First-principles data

crystal & symmetry & case & theory & remark & result \\
\hline
ZnGaInO4 & P2/m & Ga-site Mn, ordered cations, spin moment of 4 μB in the 0 charge state and 5 μB in the -1 charge state & r²SCAN & one charge would lose its carrier to a band; such energies were too low in their lab check & vertical optical transition energy for electron ionization at q = -1 0.70 eV; vertical emission energy for radiative hole capture at charge state -1 1.09 eV \\
alpha-Al2O3 & - & Al-site Cr, total magnetic moment 4 μB for q = -1 and 5 μB for q = -2 & DD-r2SCAN & such values missed their lab check & vertical optical transition energy for electron ionization at q = -2 3.04 eV; vertical emission energy for radiative hole capture at charge state -2 7.11 eV \\
monoclinic HfO2 & P21/c & Br on O's site, on the O site with 3 Hf neighbours at a mean 2.08 Å, net spin 1 μB at charge 0 and 0 μB at charge -1 & HISS & such values missed their lab check & vertical optical transition energy for electron ionization at q = -1 1.02 eV \\
GaN & - & N-site As paired with a Ga vacancy, total magnetic moment 1 μB for q = 0 and 0 μB for q = -1 & HISS & the same atoms are lower as another defect; it has rearranged away from the named sites; one charge is never the lowest (negative U); such values missed their lab check & vertical optical transition energy for electron ionization at q = -1 2.51 eV; vertical emission energy for radiative hole capture at charge state -1 1.55 eV \\
zircon-type HfSiO4 & - & H at an interstitial site, total magnetic moment 0 μB for q = +1 and 1 μB for q = 0 & HISS & one charge is never the lowest (negative U); such values missed their lab check & vertical optical transition energy for electron ionization at q = 0 6.32 eV; vertical emission energy for radiative hole capture at charge state 0 1.89 eV; E_abs for hole photoemission to the valence band from q = +1 (vertical) 8.20 eV \\
monoclinic ZrO2 & P21/c & Te on O's site, on the O site with 3 Zr neighbours at a mean 2.09 Å, net spin 0 μB at charge +8 and 1 μB at charge +7 & DD-r2SCAN & it has rearranged away from the named sites; one charge is never the lowest (negative U); an unsure charge correction; the host also self-traps holes; such values missed their lab check & E_abs for hole photoemission to the valence band from q = +8 (vertical) 4.53 eV \\
bixbyite In2O3 & Ia-3 & interstitial O, net spin 1 μB at charge +1 and 0 μB at charge 0 & HSE06 & the host also self-traps holes; such energies were too low in their lab check & E_abs for hole photoemission to the valence band from q = +1 (vertical) 2.56 eV \\
β-Si3N4 & P63/m & Hf on Si's site, net spin 1 μB at charge -1 and 0 μB at charge -2 & HISS & such values missed their lab check & vertical optical transition energy for electron ionization at q = -2 2.66 eV; vertical emission energy for radiative hole capture at charge state -2 3.97 eV \\
Ge & - & Cr substitutional, total magnetic moment 3 μB for q = -1 and 4 μB for q = -2 & HSE06 & this level is far from its measurements; such energies were too low in their lab check & vertical optical transition energy for electron ionization at q = -2 0.15 eV; vertical emission energy for radiative hole capture at charge state -2 0.64 eV \\
low quartz (SiO2) & - & Si-site B paired with an O vacancy, N↑ − N↓ equivalent to 0 μB at q = +1 and 1 μB at q = 0, higher-lying local minimum at q = 0 & HSE06 & such energies were too low in their lab check & vertical optical transition energy for electron ionization at q = 0 5.61 eV; vertical emission energy for radiative hole capture at charge state 0 2.21 eV \\
monoclinic Ga2O3 & - & Ga-site W, Ga site surrounded by 6 O atoms averaging 2.00 Å away, m_tot(q = +2) = 1 μB, m_tot(q = +1) = 2 μB & r²SCAN & such energies were too low in their lab check & vertical optical transition energy for electron ionization at q = +1 1.70 eV \\
ZrHfO4 & Pc & O vacancy, O site, 2 Hf + 2 Zr neighbours at a mean 2.19 Å, net moment 1 μB at charge -1 and 0 μB at charge -2 & DD-r2SCAN & such values missed their lab check & vertical optical transition energy for electron ionization at q = -2 1.39 eV \\